| Formula | Space group | Theory | Remark | Result |
|---|---|---|---|---|
| Ru₂CuAl | P4/mmm | PET-OMAD-S (machine-learned potential) | - | VRH shear modulus G 87.22 GPa; VRH-averaged elastic modulus E 230.7 GPa; C11 382.6 GPa; C12 78.64 GPa; C13 189.1 GPa; C33 267.9 GPa |
| ZnRh2 | Fd-3m | PET-OMat-S (machine-learned potential) | - | VRH shear modulus G 43.02 GPa; VRH-averaged elastic modulus E 118.9 GPa; C11 196.5 GPa; C12 152.5 GPa; C44 67.22 GPa; polycrystalline Poisson's ratio ν (Hill average) 0.382 |
| Sr₂PtZn | R3m | MACE-MPA-0 (machine-learned potential) | - | VRH shear modulus G 10.92 GPa; VRH-averaged elastic modulus E 28.30 GPa; C11 54.95 GPa; C12 28.26 GPa; C13 9.28 GPa; C33 26.54 GPa |
| GaB₂As₂Sb | P3m1 | PET-MAD-S 1.6 (machine-learned potential) | - | VRH shear modulus G 68.79 GPa; VRH-averaged elastic modulus E 166.7 GPa; C11 195.6 GPa; C12 45.83 GPa; C13 38.89 GPa; C33 229.7 GPa |
| SrHe2TiF6 | Fm-3m | GGA-PBEsol | - | VRH shear modulus G 20.25 GPa; VRH-averaged elastic modulus E 53.98 GPa; C11 140.6 GPa; C12 10.36 GPa; C44 6.69 GPa |
| FeCo₄Pd | P3m1 | SevenNet-l3i5 (machine-learned potential) | - | VRH shear modulus G 64.31 GPa; VRH-averaged elastic modulus E 173.6 GPa; C11 276.4 GPa; C12 167.8 GPa; C13 133.2 GPa; C33 316.1 GPa |
| CSi7 | Amm2 | PET-OMAD-S (machine-learned potential) | - | VRH shear modulus G 59.37 GPa; VRH-averaged elastic modulus E 148.7 GPa; polycrystalline Poisson's ratio ν (Hill average) 0.252; hardness (Vickers, empirical estimate) 8.965 GPa; isotropic aggregate V_P 8.447 km s⁻¹; polycrystalline shear wave velocity 4.862 km s⁻¹ |
| BaCu2In | R-3m | PET-OMat-S (machine-learned potential) | - | VRH shear modulus G 15.05 GPa; VRH-averaged elastic modulus E 40.55 GPa; C11 82.96 GPa; C12 49.10 GPa; C13 20.50 GPa; C33 64.54 GPa |
| Ga₇P₃As₂Sb₂ | R3m | GFN1-xTB (tight binding) | - | VRH shear modulus G 25.88 GPa; VRH-averaged elastic modulus E 68.02 GPa; C11 98.19 GPa; C12 46.25 GPa; C13 35.31 GPa; C33 118.5 GPa |
| K₂AuBr₂Cl₂ | Cmmm | optB88-vdW | - | VRH shear modulus G 8.66 GPa; VRH-averaged elastic modulus E 22.04 GPa; frequency of the highest optical mode at Γ in the computed cell 257.9 cm⁻¹; polycrystalline Poisson's ratio ν (Hill average) 0.272; isotropic aggregate V_P 2.660 km s⁻¹; polycrystalline shear wave velocity 1.489 km s⁻¹ |
| Ag4ICl3 | Pm-3m | PET-OMAD-S (machine-learned potential) | - | VRH shear modulus G 9.58 GPa; VRH-averaged elastic modulus E 27.05 GPa; frequency of the highest optical mode at Γ in the computed cell 162.9 cm⁻¹; polycrystalline Poisson's ratio ν (Hill average) 0.411; isotropic aggregate V_P 3.194 km s⁻¹; polycrystalline shear wave velocity 1.238 km s⁻¹ |
| RbSr₂Ca₃ | P4/mmm | PET-MAD-S 1.6 (machine-learned potential) | - | VRH shear modulus G 6.67 GPa; VRH-averaged elastic modulus E 16.29 GPa; C11 23.11 GPa; C12 -0.43 GPa; C13 6.68 GPa; C33 15.88 GPa |
| FeMn₄ | I4/m | MEAM (force field) | not the ground state | VRH shear modulus G 41.36 GPa; VRH-averaged elastic modulus E 112.9 GPa; C11 184.6 GPa; C12 110.5 GPa; C13 124.4 GPa; C33 170.4 GPa |
| SrHfPdAs₂ | I4̄m2 | PET-OMat-S (machine-learned potential) | - | VRH shear modulus G 15.07 GPa; VRH-averaged elastic modulus E 41.72 GPa; C11 94.99 GPa; C12 55.81 GPa; C13 44.97 GPa; C33 70.28 GPa |
| Mg3CdZn4S8 | P3m1 | PET-OMAD-S (machine-learned potential) | - | VRH shear modulus G 22.87 GPa; VRH-averaged elastic modulus E 61.42 GPa; C11 97.59 GPa; C12 51.53 GPa; C13 42.93 GPa; C33 115.4 GPa |
| CsBiTe₂ | R3m | PET-OMat-S+D3(BJ) (machine-learned potential) | - | VRH shear modulus G 13.17 GPa; VRH-averaged elastic modulus E 33.93 GPa; C11 40.13 GPa; C12 17.66 GPa; C13 19.67 GPa; C33 47.34 GPa |